Rb2TiBr4I2 in C2/m, (010) surface, 15.0 Å film / DFT-HSE06 / specific surface energy: 0.05 J m-2
BaAg3In(100) surface in I4mm, #107, 5.0 Å film / r²SCAN+SOC (remark: doubtful: it includes the strain energy of another functional's geometry) / specific surface energy: 0.65 J m-2
Y4Ag3Zn(110) surface in P4/mmm, #123, 10.1 Å film / DFT-PBEsol / specific surface energy: 1.15 J m-2
fluorite-type platinum dialuminide(311) surface in Fm-3m, #225, 7.1 Å film / BEEF-vdW (remark: doubtful: it includes the strain energy of another functional's geometry) / specific surface energy: 1.70 J m-2
Sc5Pd4Al in P4/mmm, (101) surface, 9.7 Å film / DFT-r2SCAN / specific surface energy: 1.68 J m-2
Ti4VFe5(101) surface in P4/mmm, #123, 11.4 Å film / DFT-PBEsol / specific surface energy: 3.22 J m-2
Sc2PdGa3(10-10) surface in P63/mmc, #194, 4.6 Å film / PET-OMat-S (machine-learned potential) / specific surface energy: 1.08 J m-2
Sr2FeReO6 (strontium iron rhenium oxide) in I4/m, #87, (100) face, 11.0 Å film / DFT-r2SCAN (remark: doubtful) / specific surface energy: 1.23 J m-2
VNi6Ge6(10-11) surface in P6/mmm, #191, 11.3 Å film / DFT-PBEsol / specific surface energy: 1.55 J m-2
SrAuP(11-20) surface in P-6m2, #187, 10.6 Å film / DFT-r2SCAN / specific surface energy: 0.86 J m-2
BaAuIn2Ge(100) surface in I4mm, #107, 4.7 Å film / DFT-HSE06 (remark: doubtful: it includes the strain energy of another functional's geometry) / specific surface energy: 0.66 J m-2
RhSbO4(010) surface in P21/c, #14, 6.9 Å film / SevenNet-l3i5 (machine-learned potential) / specific surface energy: 1.10 J m-2